Computed values

cubic Fe$_{3}$As(111) slab (Pm-3m, #221), slab thickness = 6.2 Å / HSE06 / magnetic moment: 2.25 μ_B/atom
hexagonal Dy$_{3}$PdIn$_{5}$ (P-62m, #189) / r2SCAN / magnetic moment: 1.59 μ_B/atom
trigonal TlMnAsI$_{6}$(11-20) slab (P312, #149), slab thickness = 11.0 Å / PBEsol / magnetic moment: 0.56 μ_B/atom
cubic ZrTiMnRu (F-43m, #216) / r2SCAN (remark: doubtful) / magnetic moment: 0.21 μ_B/atom
trigonal U$_{2}$PN$_{2}$ (P-3m1, #164) / TASK / magnetic moment: 0.60 μ_B/atom
K2NiF4-type K2CoF4 (I4/mmm), (001) surface, 6.5 Å film / HSE06 / magnetic moment: 0.43 μ_B/atom
rhombohedral Ag$_{2}$MoBr$_{6}$ (R-3, #148), ultrathin sheet, 1-layer / HSE06 / magnetic moment: 0.22 μ_B/atom
tetragonal U$_{2}$N$_{2}$Te(101) slab (I4/mmm, #139), slab thickness = 7.3 Å / PBEsol+D3(BJ)-ATM / magnetic moment: 0.80 μ_B/atom
tetragonal ScVFe$_{2}$(110) slab (P4/mmm, #123), slab thickness = 6.2 Å / PBEsol+SOC (remark: doubtful) / magnetic moment: 0.31 μ_B/atom
Sc3Ir2Co (P-3m1), (10-10) surface, 3.9 Å film / HSE06 / magnetic moment: 0.24 μ_B/atom
AgCrTe2 (R-3m), (10-10) surface, 5.7 Å film / r²SCAN+rVV10 / magnetic moment: 0.84 μ_B/atom
cubic Hf$_{4}$Ir$_{3}$RhCo$_{4}$Ga$_{4}$ (P-43m, #215) / PBEsol / magnetic moment: 0.23 μ_B/atom